DFT results

Pb8S6SeTe [R-3m] (-1.5% uniaxial strain along [0001]) was studied in PBE, where its average transverse strain equals 0.505 %.

Hf3 O8 Zr1 [#121] (-1% strain applied along the [001] axis) was studied in PBEsol, where its average transverse strain equals 0.114 %.

Within r2SCAN, Co3 Ni3 Pt1 W1 [#115] (+2% strain applied along the [110] axis) is found to have an average transverse strain of -0.558 %.

Within PBE, Sr2RuNbO6 [P4/mmm] (+2% uniaxial strain along [110]) is found to have an average transverse strain of -0.591 %.

Within r2SCAN, Al2 La1 O6 Y1 [#155] (-1% strain applied along the [0001] axis) is found to have an average transverse strain of 0.184 %.

Within PBEsol, Ba3ZrSn2O9 [P4/mmm] (+0.5% uniaxial strain along [001]) is found to have an average transverse strain of -0.112 %.

Within PBEsol, CoCu [P-6m2] (+1.6% uniaxial strain along [11-20]) (remark: doubtful) is found to have an average transverse strain of -0.507 %.

Within LDA, wurtzite boron nitride (+3% strain applied along the [0001] axis) is found to have an average transverse strain of -0.151 %.

Within PBE, Mg1 O2 Zn1 [#156] (-0.75% strain applied along the [11-20] axis) is found to have an average transverse strain of 0.263 %.

Within PBE, Si2 Sr1 Y2 [#99] (+2% strain applied along the [001] axis) is found to have an average transverse strain of -0.678 %.

Ge2 Sb1 Sc1 Te5 [#156] (-0.5% strain applied along the [1-100] axis) was studied in rev-vdW-DF2, where its average transverse strain equals 0.131 %.

B1 C1 Nb1 V1 [#160] (+1% strain applied along the [0001] axis) was studied in PBE, where its average transverse strain equals -0.271 %.